First-principles data

Formula  Case  Functional  Remark  Result
free-standing Hf0.5Zr0.5O2 slab (parent phase: polar orthorhombic Pca21, orientation: (111), cation layers: 5)  Ps along c, interleaved Hf and Zr atomic layers, double-sided H2O adsorption, 4 per side per 45 Å² cell  one-shot HSE06 on r²SCAN+rVV10 orbitals and geometries  not checked against measurements; includes the effect of the field from its faces' net charge  slab energy in excess of the bulk crystal and free H2O at 0 K, divided by the total area of both surfaces -0.104 J m-2; ΔE vs. bulk m-phase (P21/c) and free H2O at 0 K 36.8 meV per cation
free-standing ZrO2 slab (parent phase: polar orthorhombic Pca21, orientation: (001), cation layers: 6)  polar axis along c, uptake of 1 NH3 per face per 27 Å² cell, face polarity as cut  LDA on r²SCAN+rVV10 geometries  not checked against measurements; the film left that phase as it relaxed, and what it became depends on the search  slab energy in excess of the bulk crystal and free NH3 at 0 K, divided by the total area of both surfaces 0.666 J m-2; ΔE vs. bulk m-phase (P21/c) and free NH3 at 0 K 225.0 meV per cation
free-standing HfO2 slab (parent phase: polar orthorhombic Pca21, orientation: (111), cation layers: 5)  polar axis ∥ c, double-sided H2O adsorption at 4 per 45 Å² per face  r²SCAN+rVV10  not checked against measurements; includes the effect of the field from its faces' net charge  slab energy in excess of the bulk crystal and free H2O at 0 K, divided by the total area of both surfaces -0.146 J m-2; ΔE vs. bulk m-phase (P21/c) and free H2O at 0 K 3.9 meV per cation